According to r2SCAN+rVV10, a Si dangling bond with mixed back-bonding (two O, one Si) near SiO2-covered Si(110) (1.4 Å into the amorphous SiO2 from interface 1, total charge 0, reaction: Si• + NH3 → Si-NH2 + H) (remark: one path at one site in one model; the released atom ends up bonded, not free; an end point may not be fully relaxed; the path dips below its end; not checked against measurements) has an energy of the reaction-path end point relative to the neutral dangling bond and NH3 at infinite separation of -0.52 eV.